Y4SnC2Bi (P-6m2)
functional: r²SCAN
imaginary part of the interband dielectric function at 3 eV: 7.8
imaginary part of the interband dielectric function at 5 eV: 7.7

K2AgS8O26 (P-1)
functional: r²SCAN
E_VBM − E_VBM(opposite spin): 0.64 eV
CBM offset between the two spin channels: 4.15 eV

La4Ag3Zn2 intermetallic (P-3m1)
functional: r²SCAN
remark: metallic, and in good metals electrons carry most of the heat
K/G: 3.20
speed of sound (longitudinal): 3.26 km s⁻¹
transverse wave speed cT: 1.53 km s⁻¹
average elastic wave velocity vm: 1.72 km s⁻¹
Debye temperature TD: 174 K
minimum lattice contribution to the thermal conductivity: 0.41 W/m·K

CaPd2Al intermetallic (Pmmn)
functional: r²SCAN
electron occupation of the 4d subshell per palladium atom: 9.5
normalized first moment of the occupied Pd 4d projected density of states about EF: -3.26 eV
electron occupation of the 3p subshell per aluminum atom: 2.3
normalized first moment of the occupied Al 3p projected density of states about EF: -2.84 eV

Ca3Ir(CN)3 (P63/m), 193Ir Mössbauer spectrum
functional: r²SCAN
Ir isomer shift relative to Ir metal: 0.70 mm/s

cerium aluminum tantalum nitride Ce2AlTaN5 (Cmc21)
functional: r²SCAN
calculated energy gap: 0.00 eV

C10H18O6 (P21/c)
functional: r2SCAN+rVV10
average Bader volume per C atom: 6.6 Å³
average Bader volume per H atom: 4.5 Å³
average Bader volume per O atom: 15.1 Å³

SrAuGa2Ge (Imm2)
functional: r²SCAN
average QTAIM charge of Sr: 1.42 e
average QTAIM charge of Au: -1.13 e
average QTAIM charge of Ga: -0.02 e
average QTAIM charge of Ge: -0.26 e

Sr2NiRuO6 (I4/m), 99Ru Mössbauer spectrum
functional: r²SCAN
Ru isomer shift relative to Ru metal: 0.25 mm/s
eQV_zz(Ru): -0.20 mm/s
Vzz at the Ru nucleus: -2.53 ×10²¹ V/m²
quadrupole asymmetry parameter for ruthenium: 0.00

YFeIrGe2 (I-4m2)
functional: r²SCAN
calculated energy gap: 0.00 eV

lanthanum manganese germanide La2MnGe4 (Amm2)
functional: r²SCAN
stiffness coefficient c11: 126 GPa
stiffness coefficient c13: 56.4 GPa
stiffness coefficient c22: 119 GPa
stiffness coefficient c23: 49.9 GPa
stiffness coefficient c33: 105 GPa
stiffness coefficient c44: 44.5 GPa

C16H8Br2F4N2 (P-1)
functional: r2SCAN+rVV10 shifted to the HSE06 gap
refractive index n (λ → ∞): 1.81
ε_inf: 3.26
n(589 nm): 1.87
static electronic birefringence: 0.472
589 nm birefringence: 0.542
Abbe number (νd): 18

Ba2Mn2P2N (C2/m)
functional: r²SCAN
average QTAIM charge of Ba: 1.33 e
average QTAIM charge of Mn: 0.93 e
average QTAIM charge of P: -1.46 e
average QTAIM charge of N: -1.60 e

barium carbodiimide (BaCN2) (R-3c)
functional: r²SCAN
K/G: 4.38
speed of sound (longitudinal): 3.74 km s⁻¹
transverse wave speed cT: 1.57 km s⁻¹
average elastic wave velocity vm: 1.77 km s⁻¹
Debye temperature TD: 194 K
minimum lattice contribution to the thermal conductivity: 0.52 W/m·K

BaPd2Al intermetallic (Pmmn)
functional: r²SCAN
ρλ along the worst axis: 59.4 ×10⁻¹⁶ Ω m²

C22H30FeO4 (P-1)
functional: r2SCAN + SOC
valence-band spin splitting: 0.00 meV
k-linear spin-splitting coefficient of the valence band: 0.00 eV Å
conduction band spin-splitting energy: 0.00 meV
spin-splitting coefficient α for conduction electrons: 0.00 eV Å